Calculated properties

Within the free ion's multiplets, GdB3O6 (space group R3) is found to have a μ_eff (free f ion, 300 K) of 7.9 Bohr magnetons.